compound & case & functional & remark & bond length of the newly formed N–Zn bond in the product state [Å] \\
\hline
fluorinated wurtzite ZnO(10-10) with 11.9 F/nm² & ligand transfer F* + Ga(NMe2)3 → NMe2* + GaF(NMe2)2, which hands NMe2 to a top Zn atom (originally bonded to 4 F and 1 O), 1.34 nm² surface cell & r2SCAN+rVV10 & the surface is metastable, as it has a lower form & 1.97 \\